Calculated properties

At the PET-OMat corrected by r2SCAN, by classical dynamics level, tetragonal MoPr₂O₆ [I4₁/acd, No. 142] (temperature: 1600) shows a mean linear thermal expansion from 300 K to 1600 K in dynamics under a potential corrected by DFT of 13.9 10⁻⁶/K.
At the r2SCAN+U level, AlMnCsF₆ [Imma, No. 74] shows a density of 4.00 g/cm³ and an energy above competing phases of -35 meV/atom.
At the DFT (r2SCAN) level, Mn₂Pb₅Na₄Te₉ [I4/mmm, No. 139] shows a density of 6.23 g/cm³, an energy above competing phases of 37 meV/atom and a cohesive energy of 2.96 eV/atom.
According to hybrid DFT (HSE06), Zn2HfTiN4 [Pm] has a formation energy of -0.97 eV/atom.
According to LAK, CaLiP [F4̄3m, No. 216] has a density of 2.26 g/cm³ and an energy above competing phases of 244 meV/atom.
According to DFT (r2SCAN), Be₄Mn₂As₂Te₃ [I4̄m2, No. 119] has a volume of 20.5 Å³/atom.
At the r2SCAN+U level, Co₃Cd₂O₈ [P1̄, No. 2] shows a volume of 10.8 Å³/atom.
At the r2SCAN with spin-orbit coupling level, InBe₂AgTe₄ [I4̄, No. 82] shows a spin splitting at the conduction edge in r2SCAN of 5 meV, a Rashba coefficient of the conduction edge in r2SCAN of 0.35 eV Å, a share of the conduction edge's spins on one axis in r2SCAN of 93 %, an overall share of the conduction edge's spins on one axis in r2SCAN of 49 % and a valley splitting of the valence edge in r2SCAN of 0.000 meV.